First-principles data

| Formula | Case | Method | Remark | Result |
|---|---|---|---|---|
| dehydrated amorphous SiO2 with 1.4 free OH groups per nm² and strained, exposed Si atoms | reaction O-H* + RuCp2 → O-Ru(C5H5)* + CpH (RuCp2 = bis(cyclopentadienyl)ruthenium), surface cell area 1.45 nm² | r²SCAN+rVV10 | not checked against measurements; one patch of a glass that a learned potential made; the slab has a lower form | adsorbed-product state energy with respect to the isolated reactants 0.40 eV; overall reaction energy, separated reactants to separated products 2.07 eV; desorption energy of the gaseous by-product 1.67 eV |
| bare Ru(0001) | reaction HfCl4 → HfCl3* + Cl* at a full inhibitor layer of 1-hexene (bound by BuCHCH2 → C6H11* + ½ H2; 4.4 per nm²), 1.57 nm² cell | rev-vdW-DF2//r²SCAN+rVV10 | not checked against measurements; the inhibitors move aside, over an unknown barrier | adsorbed-product state energy with respect to the isolated reactants -0.21 eV |
| clean TiN (100) facet | reaction CHO2* + H2 → HCOOH + H* at a full inhibitor layer of HCOOH (bound by HCOOH → CHO2* + ½ H2; 5.6 per nm²), surface cell area 1.78 nm² | rev-vdW-DF2//r²SCAN+rVV10 | r2SCAN+rVV10 missed its lab check on layers' densities and losses | adsorbed-product state energy with respect to the isolated reactants 1.64 eV; overall reaction energy, separated reactants to separated products 2.70 eV; desorption energy of the gaseous by-product 1.06 eV |
| non-crystalline HfO2 with 6.7 surface OH groups per square nanometer | reaction Hf(NMe2)4 → HfC8H24N4(H)* (in which the surface's O-H bond parts, with what it took from the surface in brackets; Hf(NMe2)4 = tetrakis(dimethylamido)hafnium) at a full inhibitor layer of (3-aminopropyl)triethoxysilane (bound by APTES + H* → SiC7H18NO2* + C2H6O; 1.7 per nm²), less one molecule per cell,, surface cell area 1.19 nm² | optB88-vdW//r²SCAN+rVV10 | not checked against measurements; one patch of a glass that a learned potential made; the reference layer relaxed to a lower form | adsorbed-product state energy with respect to the isolated reactants -2.51 eV |
| bare Cu(111) slab | reaction HfCp(NMe2)3 → C11H22HfN3* + H* (by C-H scission; HfCp(NMe2)3 = (cyclopentadienyl)tris(dimethylamido)hafnium) at a full inhibitor layer of isopropanol (bound by iPrOH → C3H7O* + ½ H2; 3.4 per nm²), surface cell area 1.48 nm² | rev-vdW-DF2//r²SCAN+rVV10 | not checked against measurements; a product has no bond to the surface, and might desorb; the inhibitors move aside, over an unknown barrier | adsorbed-product state energy with respect to the isolated reactants 0.55 eV |
| (0001) face of beta-Si3N4 with a mixed termination of 6.0 Cl and 6.0 NH per square nanometre | reaction N-H* + RuCp2 → N-Ru(C5H5)* + CpH (RuCp2 = bis(cyclopentadienyl)ruthenium), surface cell area 1.50 nm² | optB88-vdW//r²SCAN+rVV10 | not checked against measurements | overall reaction energy, separated reactants to separated products 2.90 eV |
| bare W(110) slab | reaction C8H10N* + H2 → PhNMe2 + H* at a full inhibitor layer of N,N-dimethylaniline (bound by PhNMe2 → C8H10N* + ½ H2; 2.0 per nm²), surface cell area 1.48 nm² | r²SCAN+rVV10 | this method missed its lab check on layers' densities and losses; other bonds change too | adsorbed-product state energy with respect to the isolated reactants -1.33 eV; overall reaction energy, separated reactants to separated products 2.08 eV; desorption energy of the gaseous by-product 3.41 eV |
| Mo native oxide, modeled as a-MoO3 with 4.1 OH/nm² | reaction [C2H5O]* + Ru(EtCp)2 → EtCp* + [C2H5O]Ru(EtCp) (Ru(EtCp)2 = bis(ethylcyclopentadienyl)ruthenium) at a full inhibitor layer of ethanol (bound by EtOH + OH* → C2H5O* + H2O; 3.4 per nm²), surface cell area 1.46 nm² | r²SCAN+rVV10 | not checked against measurements; one patch of a glass that a learned potential made | overall reaction energy, separated reactants to separated products 2.38 eV |
| native oxide of Co metal (wurtzite CoO(0001) model, 5.7 bridging OH groups per nm²) | reaction O-H* + Ru(tmm)(CO)3 → O-Ru(CO)3(tmm·H)* (Ru(tmm)(CO)3 = tricarbonyl(trimethylenemethane)ruthenium) at a full inhibitor layer of butanethiol (bound by BuSH + OH* → C4H9S* + H2O; 5.7 per nm²), less one molecule per cell,, surface cell area 1.40 nm² | HSE06-D3(BJ)//r²SCAN+rVV10 | not checked against measurements; other bonds change too | adsorbed-product state energy with respect to the isolated reactants 1.04 eV |
| amorphous WO3 with 4.1 OH per nm² (a model of tungsten's native oxide), carrying the product of MoF6 → MoF5* + F* | reaction MoF5* + H2 → MoHF4* + HF, surface cell area 1.46 nm² | HSE06-D3(BJ)//r²SCAN+rVV10 | not checked against measurements; one patch of a glass that a learned potential made; the precursor's own reaction is doubtful | overall reaction energy, separated reactants to separated products 0.61 eV; ΔE_rxn (separated reactants → separated products, surface annealed) 0.53 eV |